Simulation summary

Q: What does r²SCAN give for Tl5Mg4Sm (#83)?
A: The energy of formation is -0.14 eV/atom.

Q: What does r²SCAN give for Sc2MnIr (Fm-3m)?
A: The volume is 17.8 Å³/atom.

Q: What does GGA-PBE give for Co2La (#191)?
A: The largest atomic moment is 0.94 μB, the magnetisation is 0.00 T, the size of the spin polarisation at Fermi level is 0.0 % and the lead of parallel spins over the best other order is -3 meV per magnetic atom.

Q: What does r2SCAN+rVV10 give for EuInBS4 (I-4) (remark: the magnetic order is undecided)?
A: The largest atomic moment is 6.83 μB, the magnetisation is 0.56 T and the lead of parallel spins over the best other order is 0.0 meV per magnetic atom.

Q: What does r²SCAN give for MnKTe2 (#119)?
A: The net moment is 1.00 μB/atom.

Task: estimate the GGA-PBE result for SnSO4 (#5).
Answer: net moment 0.00 μB/atom

Q: What does r2SCAN+U give for MnNiCl4 (#43)?
A: The volume is 20.9 Å³/atom.

Task: estimate the r²SCAN result for SrRuO4 (I41/a).
Answer: energy of formation -1.81 eV/atom